DFT results

At the r2SCAN level, monoclinic LaRuIn (No. 12) shows a real permittivity ε′ at 633 nm of -1.9 and an imaginary part of the dielectric function at 633 nm of 23.
At the r2SCAN level, monoclinic NiAsP (No. 14) shows a real permittivity ε′ at 633 nm of 13 and an imaginary part of the dielectric function at 633 nm of 32.
At the r2SCAN level, tetragonal MgV2Ni9 (No. 123) shows a real permittivity ε′ at 633 nm of -10 and an imaginary part of the dielectric function at 633 nm of 45.
According to r2SCAN+rVV10, rhombohedral RbTcCl6 (No. 166) has a real permittivity ε′ at 633 nm of 5.8 and an imaginary part of the dielectric function at 633 nm of 1.9.
According to r2SCAN, Mg2Zr2CuAgAu2 (P-4m2) has a real permittivity ε′ at 633 nm of -0.09 and an imaginary part of the dielectric function at 633 nm of 14.
According to r2SCAN, tetragonal VRuIr2 (No. 123) has a real permittivity ε′ at 633 nm of 1.1 and an imaginary part of the dielectric function at 633 nm of 42.
At the r2SCAN level, tetragonal MgNi4Sn6 (No. 121) shows a real permittivity ε′ at 633 nm of 0.97 and an imaginary part of the dielectric function at 633 nm of 20.
At the r2SCAN level, monoclinic Ti4Ni2Al5 (No. 10) shows a real permittivity ε′ at 633 nm of -1.6 and an imaginary part of the dielectric function at 633 nm of 25.